Simulation summary

## supported Ru_2 cluster on NH2- and NH-covered β-Si3N4(10-10) (4.5 and 4.5 per nm², respectively), lowest-energy isomer identified, without surface reaction
HSE06+D3(BJ)//r2SCAN+rVV10 results
remark: the same calculation in r2SCAN+rVV10 missed its lab check; may include a change of the surface itself; rests on an intact structure that is metastable against reacting with the surface
E_b/n relative to isolated adatoms (positive = attractive): 0.89 eV
binding energy of one atom to the rest of the adsorbed cluster, relative to an isolated adatom (positive if bound): 1.78 eV

## monoclinic HfO2(010) between Mo(110) electrodes, Hf atom (bonded to 4 O at 2.02 to 2.12 Å and 2 Mo at 2.96 to 3.32 Å; 2.6 Å into the monoclinic HfO2(010) from the electrode's outer plane) in a stack
r2SCAN ΔSCF results
remark: atoms' shifts narrowly missed their lab check; one small model of the interface; a final state screened by an electron from the metal, up to 1 eV under the poorly screened one; the oxide's binding energies are probably too high
Hf 4f chemical shift with respect to HfF4 vapour (solid's binding energy from the Fermi level, vapour's from the vacuum level): -9.49 eV

## an isolated pair of neutral C and O atoms, lowest electronic state found, head-on collision, by centre-of-mass energy
scalar-relativistic LDA results
remark: not checked against measurements
minimum approach distance at an energy of 1000 eV: 0.2159 Å
minimum approach distance at an energy of 3000 eV: 0.1173 Å

## bare monoclinic HfO2(001), surface Hf atom (bonded to 6 O, and to O of the adsorbate; 1.1 Å below the adsorbate-free surface's top heavy atom) beside intact adsorbed acetylacetone (enol), coverage 0.95 per nm²
r2SCAN ΔSCF on r2SCAN+rVV10 geometries results
remark: its lab check passed, but had no case like this; the surface is metastable, as it has a lower form; its calibration, in a metal, may not carry over; at best metastable, as a reacted form is lower; a bond of the surface opens; less sure for a transition metal in a compound
Hf 4f7/2 binding energy (referenced to the vacuum level of the adsorbate-free surface, calibrated to one measured line): 22.26 eV

## Zr-doped InGaZnO4 (R3m, 6.25% of Zn sites, 7.7×10²⁰ cm⁻³), Ga and Zn ordered into separate layers, periodic impurities in the neutral charge state, lattice vectors from r2SCAN before doping, SOC off
LAK on r2SCAN geometries results
remark: not checked against measurements
VBM energy of the doped crystal relative to the pristine VBM, after alignment at the host cores: -0.082 eV
retained spectral weight at the valence band maximum (VBM): 80 %
atom-projected weight of Zr at the valence band edge E_V: 0.1 %
dopant-induced CB edge shift (host-core reference): -0.018 eV
spectral weight retained by the conduction band edge: 99 %
fraction of the conduction band edge state on zirconium: 0.4 %

## α-cristobalite SiO2(101) slab with single (Q3) silanols at a coverage of 4.9 nm⁻², N atom (in C12H34HfN4; bonded to H, 2 C and Hf; donating an H bond to O; N-C 1.48 to 1.49 Å, N-Hf 2.41 Å) of reacted Hf(NEtMe)4 (turned into C12H34HfN4 (with H2 from the slab, on O)), adsorption density 0.61 nm⁻²
r2SCAN on r2SCAN+rVV10 geometries results
remark: other products may be lower
ground-state Bader charge of N: -1.24 e
atoms-in-molecules (AIM) charge on N with the core vacancy present and its charge counted: -1.23 e
adsorbate Bader electron gain in the core-hole state (overstates charge transfer): 0.08

## ZnO in the NaCl (B1) structure containing 8.33% cadmium on the metal sites, no applied stress, one SQS realization with cell contents Zn44Cd4O48
HSE06 on r2SCAN+rVV10 geometries results
remark: not checked against measurements
valence band edge relative to the wurtzite VBM, with levels aligned at the anions: 0.12 eV
ΔE_c relative to wurtzite (anion-aligned): 0.18 eV

## a-InGaZnO4 model prepared by cooling at 270 K/ps, O atom (bonded to 3 In; 3.35 Å from the defect) at an O vacancy (charge +2; the missing O was bonded to 1 In and 2 Zn; nearest metals Zn at 2.6 Å, Zn at 2.7 Å, In at 3.1 Å, Zn at 3.5 Å and Ga at 3.6 Å)
r2SCAN results
remark: such values missed their lab check; a learned potential made the glass; includes a lasting rearrangement of the glass
¹⁷O C_Q: 5.66 MHz
EFG asymmetry parameter η: 0.58